Simulation summary

Hf2RuPdBi2 [I-42d]; PET-OMat-S (machine-learned potential); B_0: 114 GPa
Cs4HF2Br [Pmmm]; rMS-RPBEl (remark: doubtful: it includes the strain energy of another functional's geometry); heat of formation: -1.7 eV/atom